Y$_{4}$AlTe$_{3}$ (space group #65) / r²SCAN+rVV10 / unscreened intraband plasma energy 3.34 eV / minimum principal-axis bare plasma energy ħω_p,min 3.09 eV / energy of the lowest-lying plasmon 15.34 eV / total solar absorptance of an opaque surface 58 % / visible light transmittance of a 10 nm film 50 % / hyperbolic bandwidth 0.00 eV
Cs$_{2}$Au$_{3}$H$_{6}$ (space group #12) / r²SCAN / unscreened intraband plasma energy 2.32 eV / minimum principal-axis bare plasma energy ħω_p,min 0.25 eV / energy of the lowest-lying plasmon 1.47 eV / threshold photon energy ħω_ib for interband absorption 1.54 eV / width of the transparency window above the plasmon 0.06 eV / total solar absorptance of an opaque surface 76 %
Y$_{8}$As$_{3}$PSe$_{3}$ (space group #166) / r²SCAN+rVV10 / unscreened intraband plasma energy 2.93 eV / minimum principal-axis bare plasma energy ħω_p,min 2.88 eV / energy of the lowest-lying plasmon 16.47 eV / total solar absorptance of an opaque surface 58 % / visible light transmittance of a 10 nm film 68 % / hyperbolic bandwidth 0.00 eV
Ba$_{5}$Rh$_{2}$Zn$_{5}$ (space group #12) / r²SCAN / unscreened intraband plasma energy 2.66 eV / minimum principal-axis bare plasma energy ħω_p,min 1.92 eV / energy of the lowest-lying plasmon 10.12 eV / plasmonic quality factor −ε$_{1}$/ε$_{2}$ at 633 nm 0.30 / total solar absorptance of an opaque surface 43 % / visible light transmittance of a 10 nm film 35 %
ScAgGa$_{6}$ (space group #65) / r²SCAN / unscreened intraband plasma energy 6.31 eV / minimum principal-axis bare plasma energy ħω_p,min 5.57 eV / energy of the lowest-lying plasmon 13.55 eV / plasmonic quality factor −ε$_{1}$/ε$_{2}$ at 633 nm 0.74 / total solar absorptance of an opaque surface 23 % / visible light transmittance of a 10 nm film 12 %
Tb3CuAl3Ge2 (space group P-62m) / r²SCAN / unscreened intraband plasma energy 3.43 eV / minimum principal-axis bare plasma energy ħω_p,min 2.95 eV / energy of the lowest-lying plasmon 15.16 eV / total solar absorptance of an opaque surface 46 % / visible light transmittance of a 10 nm film 20 % / hyperbolic bandwidth 0.00 eV
Pd$_{8}$In$_{2}$S (space group #123) / r²SCAN / unscreened intraband plasma energy 3.03 eV / minimum principal-axis bare plasma energy ħω_p,min 2.73 eV / plasmonic quality factor −ε$_{1}$/ε$_{2}$ at 633 nm 0.38 / total solar absorptance of an opaque surface 36 % / visible light transmittance of a 10 nm film 22 % / hyperbolic bandwidth 0.00 eV
Sc$_{4}$Os$_{7}$Ge$_{6}$ (space group #229) / r²SCAN / unscreened intraband plasma energy 2.43 eV / energy of the lowest-lying plasmon 21.37 eV / total solar absorptance of an opaque surface 50 % / visible light transmittance of a 10 nm film 25 % / avg. Im ε$_{inter}$ for λ from 800 to 2500 nm 24
CaNi$_{3}$Ga$_{2}$ (space group #191) / r²SCAN / unscreened intraband plasma energy 4.89 eV / minimum principal-axis bare plasma energy ħω_p,min 2.65 eV / energy of the lowest-lying plasmon 14.77 eV / plasmonic quality factor −ε$_{1}$/ε$_{2}$ at 633 nm 1.0 / total solar absorptance of an opaque surface 36 % / visible light transmittance of a 10 nm film 45 %
Sc$_{3}$Ag$_{2}$Zn$_{4}$ (space group #12) / r²SCAN / unscreened intraband plasma energy 4.50 eV / minimum principal-axis bare plasma energy ħω_p,min 3.65 eV / energy of the lowest-lying plasmon 12.34 eV / plasmonic quality factor −ε$_{1}$/ε$_{2}$ at 633 nm 0.57 / total solar absorptance of an opaque surface 37 % / visible light transmittance of a 10 nm film 38 %
Ba$_{3}$Au$_{4}$In$_{4}$ (space group #217) / r²SCAN / unscreened intraband plasma energy 2.88 eV / energy of the lowest-lying plasmon 9.37 eV / total solar absorptance of an opaque surface 42 % / visible light transmittance of a 10 nm film 26 % / avg. Im ε$_{inter}$ for λ from 800 to 2500 nm 33
LiYPtGe$_{2}$ (space group #119) / r²SCAN / unscreened intraband plasma energy 4.41 eV / minimum principal-axis bare plasma energy ħω_p,min 4.36 eV / energy of the lowest-lying plasmon 15.90 eV / total solar absorptance of an opaque surface 46 % / visible light transmittance of a 10 nm film 28 % / hyperbolic bandwidth 0.00 eV
Sm$_{3}$Ga (space group #221) / r²SCAN / unscreened intraband plasma energy 3.99 eV / energy of the lowest-lying plasmon 12.83 eV / plasmonic quality factor −ε$_{1}$/ε$_{2}$ at 633 nm 0.34 / total solar absorptance of an opaque surface 39 % / visible light transmittance of a 10 nm film 20 % / avg. Im ε$_{inter}$ for λ from 800 to 2500 nm 31
Ca2Au2In3Al (space group Cm) / r²SCAN / unscreened intraband plasma energy 4.49 eV / minimum principal-axis bare plasma energy ħω_p,min 4.00 eV / energy of the lowest-lying plasmon 11.76 eV / plasmonic quality factor −ε$_{1}$/ε$_{2}$ at 633 nm 0.07 / total solar absorptance of an opaque surface 40 % / visible light transmittance of a 10 nm film 20 %
rock-salt VC (space group Fm-3m) / r²SCAN / unscreened intraband plasma energy 6.29 eV / energy of the lowest-lying plasmon 12.75 eV / total solar absorptance of an opaque surface 43 % / visible light transmittance of a 10 nm film 14 % / avg. Im ε$_{inter}$ for λ from 800 to 2500 nm 9.1
Li$_{9}$Al$_{4}$Sn$_{5}$ (space group #164) / r²SCAN / unscreened intraband plasma energy 3.49 eV / minimum principal-axis bare plasma energy ħω_p,min 3.36 eV / energy of the lowest-lying plasmon 13.10 eV / total solar absorptance of an opaque surface 42 % / visible light transmittance of a 10 nm film 16 % / hyperbolic bandwidth 0.00 eV
Sc5TeSe4 (space group Immm) / r²SCAN / unscreened intraband plasma energy 5.00 eV / minimum principal-axis bare plasma energy ħω_p,min 4.48 eV / energy of the lowest-lying plasmon 2.34 eV / width of the transparency window above the plasmon 0.00 eV / plasmonic quality factor −ε$_{1}$/ε$_{2}$ at 633 nm 1.1 / total solar absorptance of an opaque surface 41 %
Ag3SF6 (space group Cmc21) / r²SCAN+rVV10 / unscreened intraband plasma energy 1.81 eV / minimum principal-axis bare plasma energy ħω_p,min 0.03 eV / energy of the lowest-lying plasmon 1.62 eV / threshold photon energy ħω_ib for interband absorption 3.84 eV / width of the transparency window above the plasmon 2.21 eV / total solar absorptance of an opaque surface 75 %
Sc$_{3}$ZnC (space group #221) / r²SCAN / unscreened intraband plasma energy 2.38 eV / energy of the lowest-lying plasmon 13.77 eV / total solar absorptance of an opaque surface 55 % / visible light transmittance of a 10 nm film 21 % / avg. Im ε$_{inter}$ for λ from 800 to 2500 nm 13
La$_{4}$RhPt (space group #11) / r²SCAN / unscreened intraband plasma energy 3.29 eV / minimum principal-axis bare plasma energy ħω_p,min 2.94 eV / energy of the lowest-lying plasmon 10.97 eV / plasmonic quality factor −ε$_{1}$/ε$_{2}$ at 633 nm 0.45 / total solar absorptance of an opaque surface 39 % / visible light transmittance of a 10 nm film 32 %
CaYAu$_{4}$Zn$_{2}$ (space group #123) / r²SCAN / unscreened intraband plasma energy 6.38 eV / minimum principal-axis bare plasma energy ħω_p,min 6.32 eV / energy of the lowest-lying plasmon 11.91 eV / plasmonic quality factor −ε$_{1}$/ε$_{2}$ at 633 nm 2.4 / total solar absorptance of an opaque surface 20 % / visible light transmittance of a 10 nm film 43 %
Ba$_{2}$CuAu$_{3}$Ge$_{4}$ (space group #115) / r²SCAN / unscreened intraband plasma energy 4.68 eV / minimum principal-axis bare plasma energy ħω_p,min 3.31 eV / energy of the lowest-lying plasmon 12.09 eV / plasmonic quality factor −ε$_{1}$/ε$_{2}$ at 633 nm 0.32 / total solar absorptance of an opaque surface 41 % / visible light transmittance of a 10 nm film 39 %
Rh$_{2}$PtSn$_{2}$ (space group #36) / r²SCAN / unscreened intraband plasma energy 3.10 eV / minimum principal-axis bare plasma energy ħω_p,min 2.47 eV / energy of the lowest-lying plasmon 18.27 eV / total solar absorptance of an opaque surface 46 % / visible light transmittance of a 10 nm film 25 % / hyperbolic bandwidth 0.00 eV
Cu$_{6}$AlSi (space group #25) / r²SCAN / unscreened intraband plasma energy 7.28 eV / minimum principal-axis bare plasma energy ħω_p,min 6.55 eV / energy of the lowest-lying plasmon 17.35 eV / plasmonic quality factor −ε$_{1}$/ε$_{2}$ at 633 nm 1.8 / total solar absorptance of an opaque surface 27 % / visible light transmittance of a 10 nm film 52 %